Simulation summary

HSE06 ΔSCF on r2SCAN+rVV10 geometries run on pristine (0001) facet of α-phase Al2O3, C atom (in C3H9OSi; bonded to 3 H and Si; one of 2 alike) of reacted SiMe3(OMe) (split into C3H9OSi (on Al and O) and CH3 (on Al)), coverage 0.73 per nm² (remark: its lab check passed, but had no case like this; other products may be lower) finished: EB(C 1s) (adsorbate-free surface E_vac = 0, calibrated to one experimental line) = 289.43 eV